[harmonic transition-state theory on RPBE//rev-vdW-DF2] iodine transfer from cyclo[CH(SiI3)CHCHCHCH]* to the mixed Mo–Si-terminated tetragonal MoSi2(110) surface, giving cyclo[CH(SiI2)CHCHCHCH]* + I* (remark: an earlier saddle may be higher): base-10 logarithm of the forward reaction rate constant in s⁻¹ at 200 °C = 4.5, base-10 logarithm of the forward reaction rate constant in s⁻¹ at 300 °C = 5.7, base-10 logarithm of the forward reaction rate constant in s⁻¹ at 400 °C = 6.6, lg(k_rev/s⁻¹) at 300 °C, site-normalised, unit coverages = -1.1, base-10 logarithm of the reactive sticking coefficient at 300 °C = -2.9
[harmonic transition-state theory on RPBE//rev-vdW-DF2] reaction Ni(CO)* → Ni* + CO* on Ni/Si-terminated NiSi(010) (axes b < a < c) (remark: the surface itself rearranges; no saddle was found on the path): base-10 logarithm of the forward reaction rate constant in s⁻¹ at 200 °C = 7.7, base-10 logarithm of the forward reaction rate constant in s⁻¹ at 300 °C = 8.7, base-10 logarithm of the forward reaction rate constant in s⁻¹ at 400 °C = 9.4, lg(k_rev/s⁻¹) at 300 °C, site-normalised, unit coverages = 13.1
[harmonic transition-state theory on r2SCAN+rVV10//rev-vdW-DF2] NH2* + O* ⟶ NH* + OH* on the Al-terminated (110) slab of ZrAl3 in the D0₂₃ structure (remark: the same calculation in rev-vdW-DF2 missed its lab check on barriers): log10 of the forward rate constant in s⁻¹ at 200 °C, per site at unit coverages = -0.8, log10 of the forward rate constant in s⁻¹ at 300 °C, per site at unit coverages = 1.6, log10 of the forward rate constant in s⁻¹ at 400 °C, per site at unit coverages = 3.3, lg(k_rev/s⁻¹) at 300 °C, site-normalised, unit coverages = 7.0
[harmonic transition-state theory on r2SCAN+rVV10//rev-vdW-DF2] the reaction RhF6* → RhF5* + F* on Rh(111) precovered with 9.9 H per nm², 1.01 nm² cell (remark: the same calculation in rev-vdW-DF2 missed its lab check on clean surfaces' barriers; the energy of spin polarization is rev-vdW-DF2's; the slab's lower magnetic state isn't used; may be too fast, as any rise to the separated fragments isn't counted): base-10 logarithm of the forward reaction rate constant in s⁻¹ at 200 °C = 6.5, base-10 logarithm of the forward reaction rate constant in s⁻¹ at 300 °C = 7.6, base-10 logarithm of the forward reaction rate constant in s⁻¹ at 400 °C = 8.5
[harmonic transition-state theory on optB88-vdW//rev-vdW-DF2] reaction Ti(N(CH3)2)3(Cp)* → Ti(cyclo[CCHCHCHCH])(N(CH3)2)3* + H* on Si-terminated C54-TiSi2(111) precovered with 13.2 H per nm², surface cell area 1.82 nm² (remark: the same calculation in rev-vdW-DF2 missed its lab check on clean surfaces' barriers; the surface itself rearranges; the layer rearranges into a lower form than its reference; the layer has a lower arrangement that the search missed; counts from the reactant's rearranged layer; the top may be too high, as its layer is in a higher form than the reactant's; the search may have missed a lower arrangement of the layer; may include a further rebuilding of the surface; may be too fast, as any rise to the separated fragments isn't counted): base-10 logarithm of the forward reaction rate constant in s⁻¹ at 200 °C = -2.9, base-10 logarithm of the forward reaction rate constant in s⁻¹ at 300 °C = -0.7, base-10 logarithm of the forward reaction rate constant in s⁻¹ at 400 °C = 0.8
[harmonic transition-state theory on optB88-vdW//rev-vdW-DF2] the reaction Hf(CH3NCH2)* → Hf* + CH3NCH2* on Si-terminated HfSi(210) (axes b < c < a) (remark: the same calculation in rev-vdW-DF2 missed its lab check on barriers; the saddle has no imaginary mode on a rigid slab): base-10 logarithm of the forward reaction rate constant in s⁻¹ at 200 °C = -1.9, base-10 logarithm of the forward reaction rate constant in s⁻¹ at 300 °C = 0.5, base-10 logarithm of the forward reaction rate constant in s⁻¹ at 400 °C = 2.2, lg(k_rev/s⁻¹) at 300 °C, site-normalised, unit coverages = 11.1
[harmonic transition-state theory on RPBE//rev-vdW-DF2] reaction Ta(NH3)Cp2* → Ta(NH3)(Cp)* + (Cp)* on N-terminated ε-TaN(10-11) (remark: a much lower path may exist; an earlier saddle may be higher; only an estimate, as no saddle converged): base-10 logarithm of the forward reaction rate constant in s⁻¹ at 200 °C = 9.1, base-10 logarithm of the forward reaction rate constant in s⁻¹ at 300 °C = 10.1, base-10 logarithm of the forward reaction rate constant in s⁻¹ at 400 °C = 10.8, lg(k_rev/s⁻¹) at 300 °C, site-normalised, unit coverages = 2.9
[harmonic transition-state theory on optB88-vdW//rev-vdW-DF2] reaction Ru(acac)2(CO)2* + O* → Ru(CH3C(O)CHC(CH2)O)(acac)(CO)2* + OH* on Ru(0001) precovered with 7.5 O per nm², 1.59 nm² cell, acac: acetylacetonate (remark: the same calculation in rev-vdW-DF2 missed its lab check on clean surfaces' barriers; may be too fast, as any rise to the separated fragments isn't counted): log10 of the forward rate constant in s⁻¹ at 200 °C, per site at unit coverages = 2.3, log10 of the forward rate constant in s⁻¹ at 300 °C, per site at unit coverages = 4.1, log10 of the forward rate constant in s⁻¹ at 400 °C, per site at unit coverages = 5.4
[harmonic transition-state theory on r2SCAN+rVV10//rev-vdW-DF2] the reaction acac* + H2O2* → Hacac* + OOH* on Pt(111), Hacac: acetylacetone (enol), acac: acetylacetonate (remark: the same calculation in rev-vdW-DF2 missed its lab check on barriers; a lower minimum lies just before the saddle): log10 of the forward rate constant in s⁻¹ at 200 °C, per site at unit coverages = 13.0, log10 of the forward rate constant in s⁻¹ at 300 °C, per site at unit coverages = 13.1, log10 of the forward rate constant in s⁻¹ at 400 °C, per site at unit coverages = 13.0
[harmonic transition-state theory on RPBE//rev-vdW-DF2] the reaction HfH(cyclo[CCHCHCHCH])CpCl* → HfH(cyclo[CCHCHCHCH])(Cp)* + Cl* on Hf/N-terminated HfN(100): base-10 logarithm of the forward reaction rate constant in s⁻¹ at 200 °C = 9.5, base-10 logarithm of the forward reaction rate constant in s⁻¹ at 300 °C = 10.0, base-10 logarithm of the forward reaction rate constant in s⁻¹ at 400 °C = 10.4, lg(k_rev/s⁻¹) at 300 °C, site-normalised, unit coverages = 8.1
[harmonic transition-state theory on rev-vdW-DF2] CH3CH(CH3)NC(CH2)NCH(CH3)CH3 loss from surface-bound Co(CH3CH(CH3)NC(CH2)NCH(CH3)CH3), with both fragments remaining adsorbed, on Co/Si-terminated CoSi2(110) (remark: this method missed its lab check on barriers; the saddle has no imaginary mode on a rigid slab; the barrier may be too low, as DFT didn't follow the whole path): base-10 logarithm of the forward reaction rate constant in s⁻¹ at 200 °C = 4.3, base-10 logarithm of the forward reaction rate constant in s⁻¹ at 300 °C = 5.9, base-10 logarithm of the forward reaction rate constant in s⁻¹ at 400 °C = 7.0, lg(k_rev/s⁻¹) at 300 °C, site-normalised, unit coverages = 1.4
[harmonic transition-state theory on RPBE//rev-vdW-DF2] the reaction Ir(acac)(CO)2* → Ir(CH3C(O)CC(CH3)O)(CO)2* + H* on Ir(211) precovered with 7.7 NH per nm², 1.82 nm² cell, acac: acetylacetonate (remark: it may split as it lands; the barrier may be far too high, as the path may not begin at the reactant's lowest pose; may be too fast, as any rise to the separated fragments isn't counted; the reactant is unbound in this method, so this means little): base-10 logarithm of the forward reaction rate constant in s⁻¹ at 200 °C = 7.5, base-10 logarithm of the forward reaction rate constant in s⁻¹ at 300 °C = 8.7, base-10 logarithm of the forward reaction rate constant in s⁻¹ at 400 °C = 9.6